At the r2SCAN meta-GGA level, BaRhAl4Si2 (P4/mmm) shows an interband ε2 (3 eV) of 16 and an interband ε2 (5 eV) of 9.0.